DFT results

According to LAK on r2SCAN geometries, an O atom (bonded to 2 Ga and 1 Zn; 3.91 Å from the defect) at an O vacancy (charge +2; the missing O was bonded to 2 Ga and 1 Zn; nearest metals Ga at 2.1 Å, Ga at 2.7 Å, Zn at 2.7 Å, Ga at 3.4 Å and Zn at 3.9 Å) in amorphous InGaZnO4 (cooled at 270 K/ps) (remark: such values missed their lab check; a learned potential made the glass) has an electric quadrupole coupling constant C_Q of the O-17 nucleus of 4.95 MHz.

At the one-shot HSE06 on r2SCAN+rVV10 orbitals and geometries level, an unsupported MgO(100) film (NaCl structure, Fm-3m, 8 cation layers) (2×2 cell, with 2 × (O replaced by NH) on each face per 35 Å² cell) (remark: not checked against measurements) shows a surface formation energy (mean of both faces, relative to the crystal and free NH3 and H2O at 0 K) of 2.53 J/m^2, an energy relative to the bulk rock salt (Fm-3m) phase and free NH3 and H2O at 0 K of 346.1 meV per cation and a formation energy per NH replacing one O of the pristine slab, using NH<sub>3</sub> and producing H<sub>2</sub>O (negative if favorable) of 1.696 eV.

At the r2SCAN ΔSCF on HSE06 geometries level, an O atom (bonded to 4 La at 2.23 to 2.73 Å; 1.6 Å into the amorphous La2O3 from the interface) in a stack of amorphous SiO<sub>2</sub> with an amorphous La<sub>2</sub>O<sub>3</sub> overlayer (remark: atoms' shifts narrowly missed their lab check; one small model of the interface) shows an O 1s core-level shift with respect to the mean binding energy in the a-La<sub>2</sub>O<sub>3</sub> interior of 0.46 eV.

According to a mean-field microkinetic model on r2SCAN+rVV10//rev-vdW-DF2 (worse than guessing on published processes), thermal ALD of IrAl on Al/Ir-terminated IrAl(110) from Ir(acac)3, then AlH3(N(CH3)3) (doses: 10 Pa for 2 s then 100 Pa for 10 s, with 5 s purges, acac: acetylacetonate) (remark: this model missed its lab check; the model has no sink for the precursor's carbon, so any that stays limits growth; the cycles deposit an excess of the co-reactant's metal, with solid Al2O3 favoured; the co-reactant alone keeps depositing its own metal) has a net growth per cycle (GPC) of Al at 200 °C of 3.5 atoms/nm², a net growth per cycle (GPC) of Ir at 200 °C of 0.00 atoms/nm², a net growth per cycle (GPC) of Al at 300 °C of 790 atoms/nm² and a net growth per cycle (GPC) of Ir at 300 °C of 0.0061 atoms/nm².

At the transition-state theory on r2SCAN+rVV10 level, the reaction O-[C4H12NSi]* + Ru(EtCp)2 → O-Ru(EtCp)* + [C4H12NSi]EtCp (Ru(EtCp)2 = bis(ethylcyclopentadienyl)ruthenium) at a full inhibitor layer of bis(dimethylamino)dimethylsilane (bound by SiMe2(NMe2)2 + H* → SiC4H12N* + C2H7N; 0.7 per nm²) on amorphous SiO<sub>2</sub> with a methylated surface, used as a model of SiOCH, having 2.8 Si-CH<sub>3</sub> and 1.4 OH per square nanometer (1.45 nm² cell, gas at 10 Pa) (remark: not checked against measurements; a higher saddle may lie on the way; from a constrained structure, not a true saddle; one patch of a glass that a learned potential made; the slab may have a lower form; with estimated vibrations) shows a log10 of the net turnover frequency in s⁻¹ at 150 °C, neglecting competing reactions of -39.3, a log10 of the net turnover frequency in s⁻¹ at 250 °C, neglecting competing reactions of -31.6 and a log10 of the net turnover frequency in s⁻¹ at 350 °C, neglecting competing reactions of -26.7.

According to LAK on r2SCAN geometries, an O atom (bonded to 1 In and 3 Zn; 3.15 Å from the defect) at an O vacancy (charge +2; the missing O was bonded to 1 In and 3 Zn; nearest metals In at 2.3 Å, Zn at 2.4 Å, Zn at 2.5 Å, Zn at 2.7 Å and Zn at 3.3 Å) in non-crystalline In-Zn oxide of metal composition In:Zn = 1:2 (remark: such values missed their lab check; a learned potential made the glass) has an electric quadrupole coupling constant C_Q of the O-17 nucleus of -1.82 MHz.

According to GGA-PBEsol, the band of the Si-H stretch of SiH bonded to three Si (one mode per cell) at the reacting site after the step SiH3* → SiH* + H2(g) (at two bonded surface atoms (Ge-SiH3 and Ge-H)) on otherwise H-covered Si(110) (1.3 nm² cell) (remark: not checked against measurements; the product may have lower forms; rough, from few k-points) has an I<sub>IR</sub> per cell (in-plane, x + y) of 54 km/mol.

At the harmonic transition-state theory on optB88-vdW//rev-vdW-DF2 level, AlH<sub>2</sub>Br* → AlH<sub>2</sub>* + Br* on Mo(110) (remark: the same calculation in rev-vdW-DF2 missed its lab check on barriers; only an estimate, as no saddle converged) shows a log₁₀ of the forward rate constant k<sub>f</sub> (s⁻¹) at 200 °C of 11.8, a log₁₀ of the forward rate constant k<sub>f</sub> (s⁻¹) at 300 °C of 12.1, a log₁₀ of the forward rate constant k<sub>f</sub> (s⁻¹) at 400 °C of 12.4, a log10 of the reverse rate coefficient in s⁻¹ per surface site at 300 °C, for unit coverages of the reacting species of 8.3 and a log₁₀ of the surface reaction probability per collision from the gas phase at 300 °C of 0.0.